1. MnSnSe4, two-dimensional (2D) nanosheet: DFT (LDA) vacuum work function 5.61 eV
2. IrPt3 in P4/nmm, #129, (100) slab, 5.5 Å thick film: HSEsol vacuum work function 5.79 eV
3. RuZn3, (100) film, about 7 Å thick, with Cd for the outermost Zn: DFT-HSE06 (remark: doubtful) vacuum work function 4.16 eV
4. MgRu2Sn2 in P4/mbm, #127, (100) slab, 11.2 Å thick film: DFT-HSE06 vacuum work function 4.42 eV
5. Pt3Al in Pm-3m, #221, (311) slab, 5.8 Å thick film: DFT-PBEsol (remark: doubtful: the cells may differ in a second way, such as a distortion that only some of them made, so their differences needn't come from the stated change) vacuum work function 5.18 eV
6. IrCo2Ni in P-6m2, #187, (11-20) slab, 3.9 Å thick film: DFT-PBEsol vacuum work function 4.81 eV
7. cementite-type Cr3C, (010) slab, 13.2 Å thick film: DFT-r2SCAN vacuum work function 4.22 eV
8. Ti5Mn4Cu in P4/mmm, #123, (101) slab, 11.6 Å thick film: DFT-r2SCAN (remark: doubtful) vacuum work function 3.55 eV
9. Fe8N in I4/mmm, #139, (101) slab, 16.5 Å thick film: DFT-r2SCAN vacuum work function 4.70 eV
10. Ta4WC5 in I4/mmm, #139, (110) slab, 8.8 Å thick film: DFT-PBEsol vacuum work function 3.78 eV
11. Hf2Rh6C in Fm-3m, #225, (111) slab, 13.7 Å thick film: DFT-r2SCAN vacuum work function 5.17 eV
12. Sc6BiSe3 in P2_1/m, #11, (010) slab, 7.7 Å thick film: DFT-PBEsol vacuum work function 3.42 eV
13. Pt2NiCuAl6 in P3m1, #156, (11-20) slab, 8.3 Å thick film: HISS vacuum work function 4.91 eV
14. Sr5Ca in Pmmn, #59, (010) slab, 12.5 Å thick film: TASK vacuum work function 2.29 eV
15. ordered Hf0.8Ti0.2Zn in P4/mmm, #123, (101) slab, 12.6 Å thick film: HISS vacuum work function 3.94 eV
16. HfZrBiSb, (11-20) slab, film thickness ~10 Å: DFT-HSE06 vacuum work function 3.92 eV
17. HfMoN2 in Pnma, #62, (100) slab, 13.6 Å thick film: DFT-PBEsol vacuum work function 4.41 eV
18. ScPdCuSn in F-43m, #216, (110) slab, 6.8 Å thick film: DFT-r2SCAN vacuum work function 4.19 eV
19. Ni6Cu3Sn2Sb in P-3m1, #164, (10-10) slab, 3.6 Å thick film: r²SCAN+rVV10 vacuum work function 4.44 eV
20. Ba2Ag in I4/mmm, #139, (100) slab, 12.2 Å thick film: HSEsol+SOC vacuum work function 2.63 eV
21. YSc2N in R-3m, (11-20) surface, 6.5 Å film: DFT (LDA) vacuum work function 2.38 eV
22. YIr2B2 in Fddd, #70, (010) slab, 4.6 Å thick film: DFT-PBEsol vacuum work function 4.57 eV
23. Ti2Mo3 in C2/m, #12, (100) slab, 6.3 Å thick film: r²SCAN+rVV10 vacuum work function 3.48 eV
24. HfZrTiS6, Cl_S center (next to 2 Hf and 1 Zr) in a sheet, 8.33% Cl doping: DFT-r2SCAN (remark: doubtful) vacuum work function 5.37 eV